Computed values

Ta5Co (Cmmm), (010) surface, 13.3 Å film by r2SCAN+rVV10 -> work function 4.78 eV